Within HSE06, a Mn dopant on a B site (MnB) in zinc-blende boron nitride (charge +1, spin 1/2, about D2d symmetry, nucleus: B with 4 N at 1.54 to 1.57 Å, 2.61 Å from the atom with the most spin, mean of 4 alike) (remark: in a test radical the isotropic part was over 25% off the all-electron value) is found to have an A(¹¹B) principal value (smallest in magnitude) of 11.0 MHz, a boron-11 HFC principal value (second largest in magnitude) of 11.5 MHz, a largest-magnitude principal value of the ¹¹B hyperfine tensor of 17.4 MHz and a core-polarization correction to the ¹¹B Fermi-contact hyperfine coupling of -1.02 MHz.